superhydrous phase B (Mg10Si3O14(OH)4) (Pnnm): theory against experiment

Bulk modulus
- calculated, r²SCAN: 152 GPa
- measured: 142.6 GPa (superhydrous phase B, 300 K, pressure derivative 5.8, quartz pressure standard, diamond anvil cell compression)
- measured: 132 GPa (superhydrous phase B, 300 K)
- measured: 132.2 GPa (superhydrous phase B, 300 K, Birch-Murnaghan fit, pressure derivative fixed at 5.8, in situ X-ray diffraction)
- measured: 153.83 GPa (superhydrous B, Hill average of single-crystal elastic constants)